orthorhombic Fe3MnO5 (Cmcm) | r2SCAN+U | K0: 183 GPa